Simulation summary

HSE run on BaCoIrO6 in P312 finished: highest phonon frequency at q = 0 for the cell used in the calculation = 769.7 cm⁻¹, mixing enthalpy with respect to P-31m BaIr2O6 and P-31m BaCo2O6 = -97.83 meV per atom
r²SCAN run on CsLu2F7 in Cmmm finished: highest phonon frequency at q = 0 for the cell used in the calculation = 503.7 cm⁻¹
HSE run on Ca2TiSnO6 in Fm-3m finished: highest phonon frequency at q = 0 for the cell used in the calculation = 901.6 cm⁻¹
GGA-PBEsol run on CsK3NaH5 in Cm finished: highest phonon frequency at q = 0 for the cell used in the calculation = 775.4 cm⁻¹
HISS+SOC run on CsLi2Cl3 in P-4m2 finished: highest phonon frequency at q = 0 for the cell used in the calculation = 398.6 cm⁻¹
r²SCAN run on Sr2OIBr in Ima2 finished: highest phonon frequency at q = 0 for the cell used in the calculation = 468.2 cm⁻¹, mixing enthalpy with respect to Ibam Sr2OI2 and Ibam Sr2OBr2 = 8.184 meV per atom
SevenNet-l3i5+D3(BJ) (machine-learned potential) run on KMgAgTe2 in I-4m2 finished: highest phonon frequency at q = 0 for the cell used in the calculation = 237.3 cm⁻¹
PET-MAD-S 1.6 (machine-learned potential) run on AgAuAl2S4 in I-4 finished: highest phonon frequency at q = 0 for the cell used in the calculation = 432.1 cm⁻¹